Calculated properties

compound  system  theory  remark  result
V_O near the a-Hf₀.₅Zr₀.₅O₂/a-SiO₂ interface  1.2 Å into the amorphous Hf0.5Zr0.5O2 from interface 1, total charge 0, reaction: the O vacancy + H2 → 2 H on its cations  HSE06 + transition-state theory with a kT/h prefactor  one path at one site in one model; may include a change elsewhere in the stack; the start differs between HSE06 and r2SCAN; not checked against measurements  log10 of the zero-point-corrected forward rate per second (at 125 °C) 7.5; log10 of the zero-point-corrected forward rate per second (at 400 °C) 10.0
a single Ru adatom at a B step (with a triangular microfacet) of Hf(0001)  -  transition-state theory on PBEsol  the same calculation in r2SCAN+rVV10 missed its lab check on barriers; the adatom is metastable, as it's lower once it enters or rearranges the surface; the prefactor is assumed, and may be tenfold off  rate per path of descending the step by exchange (25 °C) 1.7e+07 s⁻¹; rate per path of descending the step by exchange (100 °C) 2e+08 s⁻¹; rate per path of descending the step by exchange (250 °C) 3.2e+09 s⁻¹; rate per path of descending the step by exchange (400 °C) 1.5e+10 s⁻¹
CH₃CH* → CH₃C* + H* on Al/Ru-terminated RuAl(110)  -  harmonic transition-state theory on rev-vdW-DF2  this method missed its lab check on barriers; the saddle is mainly another motion than the bond's breaking  log10 of the forward rate constant in s⁻¹ (200 °C) 12.0; log10 of the forward rate constant in s⁻¹ (300 °C) 12.3; log10 of the forward rate constant in s⁻¹ (400 °C) 12.6; log10 of the backward rate constant in s⁻¹ (300 °C, per site at unit coverages) 3.1
gaseous ZnMe(OEt)  name: ethoxo(methyl)zinc  binary-encounter-Bethe (BEB) theory on Hartree-Fock orbitals with an ωB97M-V threshold  this method missed its lab check  peak total electron-impact ionization cross section 12.6 Å²